Calculated properties

F-terminated amorphous HfO2 (6.7 F nm⁻²), reaction MoO2Cl2 → MoO2Cl* + Cl* at a full inhibitor layer of (dimethylamino)trimethylsilane (bound by SiMe3(NMe2) + F* → C2H6N* + SiC3H9F; 2.5 per nm²), 1.19 nm² cell, gas at 10 Pa | transition-state theory on optB88-vdW//r²SCAN+rVV10 (remark: not checked against measurements; from a constrained structure, not a true saddle; one patch of a glass that a learned potential made; the slab has a lower form; with estimated vibrations) | log10 of the surface reaction rate constant relative to the adsorbed state, k in s⁻¹, T = 400 °C: 9.1